DFT results

compound; symmetry; case; measured; method; electron affinity [eV]
(010)-oriented CeHf₃O₈ surface; P-1, #2; outermost layer O, subsurface O and O, from the bulk band edges; -; HSE06 hybrid DFT; 4.1
(10-14)-oriented ordered BaTe₀.₅Se₀.₅ surface; R-3m, #166; outermost layer Ba₂TeSe, subsurface Ba₂TeSe, from the bulk band edges; -; HSE06 hybrid DFT; 2.3
(01-12)-oriented Co₂Sn₃Te₃ surface; R-3, #148; outermost layer Te, subsurface Sn₃Te₂, from the bulk band edges; -; HSE06 hybrid DFT; 3.8
(11-2)-oriented BaSi(PO₄)₂ surface; C2/m, #12; outermost layer O, subsurface O and 2 O, from the bulk band edges; -; HSE06 hybrid DFT; 1.5
(011)-oriented ordered Sr₁.₅Ca₀.₅Ge surface; Ibam, #72; outermost layer Ge, subsurface Sr, from the bulk band edges; -; r2SCAN meta-GGA; 2.8
(331)-oriented c-hafnium oxide surface; -; outermost layer O, subsurface Hf, from the bulk band edges; HfO2 (phase not stated): electron affinity 2.5 eV; HSE06 hybrid DFT; 1.4
SrB2S4; P21/c; (010) surface, ending in S over B, from the bulk band edges; -; HSE06 hybrid DFT; 2.3
Sn2IF3; Cmcm; (172) surface, ending in Sn2IF3 over Sn2IF3, from the bulk band edges; -; HSE06 hybrid DFT; 2.7